{"compound": "Si0.5Ge0.5(100)-(2×1), with one Cl on each dimer atom", "system": "etch step (*Si)2GeCl2 → the surface without it + GeCl2(g) (GeCl2 leaving; once the site has reacted with 1 HCl), at the Ge that starts bonded to Cl at 2.17, Cl at 2.19, Si at 2.41 and Si at 2.43 Å, whose 2.43 Å bond breaks, whose 2.41 Å bond breaks, 1.22 nm² cell", "method": "transition-state theory on rev-vdW-DF2//r²SCAN+rVV10", "remark": "r2SCAN+rVV10 missed its lab check on barriers; includes the strain of a crowded layer; one random arrangement of the alloy; the products lie above the transition state", "log₁₀ k at 25 °C (barrier crossing, k in s⁻¹)": -6.6, "log₁₀ k at 250 °C (barrier crossing, k in s⁻¹)": 2.1, "log₁₀ k at 600 °C (barrier crossing, k in s⁻¹)": 6.7}
{"compound": "(100) surface of HfF₄ with one extra HfF₄ unit", "system": "ligand transfer F* + HCl → Cl* + HF, which hands Cl to the added Hf atom (originally bonded to 6 F), 1.52 nm² cell", "method": "HSE06-D3(BJ)//r²SCAN+rVV10", "remark": "not checked against measurements", "most strongly bound state energy found, relative to the isolated reactants [eV]": -0.70, "ΔE_rxn from the most strongly bound state found to the separated products [eV]": 0.88}
{"compound": "Ir(acac)3* on Ir(211) with 5.5 H* per nm²", "system": "1.82 nm² cell, acac: acetylacetonate", "method": "optB88-vdW//rev-vdW-DF2", "remark": "the same calculation in rev-vdW-DF2 missed its lab check on clean surfaces", "binding energy to the surface (negative if bound) [eV]": -2.01, "adsorption energy penalty vs. the clean surface (positive = weaker binding) [eV]": 1.31}
{"compound": "bare monoclinic HfO2(-111)", "system": "band of the skeletal bend at N bonded to two C and Hf (mixed with the Hf-N stretch of N bonded to two C and Hf; rock of CH3 bonded to N; the higher in wavenumber of 2 such; one mode per cell) at the reacting site after the step SiMe2(NMe2)2 → SiMe2(NMe2)* + NMe2*, 1.3 nm² cell", "method": "DFT (PBEsol)", "remark": "not checked against measurements; the product may have lower forms", "infrared intensity per cell for polarization perpendicular to the surface [km/mol]": 13}